Computed values

formula; space group; system; theory; surface energy per unit area [J/m²]
monoclinic Ge2TeSe; Pm; (110) face; r2SCAN+rVV10; 0.32